Calculated properties

Crystal  Symmetry  Theory  Net moment [μB per atom]
InTl<sub>4</sub>Br<sub>5</sub>  R-3m  r2SCAN+rVV10  0.00
FeNaS<sub>2</sub>  Pna2<sub>1</sub>  r²SCAN  0.00